Simulation summary

Compound; Symmetry; Theory; Result; lab value
lanthanum hafnate pyrochlore; -; r2SCAN+rVV10; "ρ_calc 8.00 g cm⁻³; E_hull (compound itself excluded from the hull) -72 meV per atom; E_coh 7.70 eV/atom"; density = 7.84 g/cm³ (pyrochlore)
Zr5ZnSn3; P63/mcm; r2SCAN; "ρ_calc 7.60 g cm⁻³; E_coh 5.06 eV/atom; N(EF) 0.669 per eV per atom"; -
SnPtSc2; P21/m; r2SCAN+rVV10; "ρ_calc 8.15 g cm⁻³; E_hull (compound itself excluded from the hull) -18 meV per atom; E_coh 5.55 eV/atom; N(EF) 0.19 per eV per atom"; -
La3YCu28O48; Fm-3; r2SCAN+U; "ρ_calc 6.55 g cm⁻³; E_hull (compound itself excluded from the hull) 88 meV per atom"; -
GdB2O5H; P21/c; r2SCAN; "ρ_calc 5.48 g cm⁻³; E_hull (compound itself excluded from the hull) 17 meV per atom; E_coh 6.39 eV/atom"; -
VTi5C3; C2/m; r2SCAN; "ρ_calc 4.72 g cm⁻³; E_hull (compound itself excluded from the hull) 58 meV per atom; E_coh 6.36 eV/atom; N(EF) 0.57 per eV per atom"; -
SnTi3N2; P63/mmc; r2SCAN; "ρ_calc 6.38 g cm⁻³; E_hull (compound itself excluded from the hull) 34 meV per atom; E_coh 5.87 eV/atom; N(EF) 0.57 per eV per atom"; -
Mo2DyCsO8; P2/c; r2SCAN; "ρ_calc 5.27 g cm⁻³; E_hull (compound itself excluded from the hull) -44 meV per atom"; -
Pd3Ge; I4/mcm; r2SCAN; "ρ_calc 10.93 g cm⁻³; E_hull (compound itself excluded from the hull) 21 meV per atom; E_coh 4.46 eV/atom; N(EF) 0.15 per eV per atom"; -
CuBF5; C2/c; r2SCAN; "ρ_calc 3.29 g cm⁻³; E_hull (compound itself excluded from the hull) -27 meV per atom; E_coh 4.56 eV/atom"; -
Y2ZnGa3; P3m1; r2SCAN; "ρ_calc 6.21 g cm⁻³; E_hull (compound itself excluded from the hull) 35 meV per atom; E_coh 3.73 eV/atom; N(EF) 0.47 per eV per atom"; -
Zn5Al2S8; C2; r2SCAN; "ρ_calc 3.50 g cm⁻³; E_hull (compound itself excluded from the hull) 22 meV per atom; E_coh 3.61 eV/atom"; -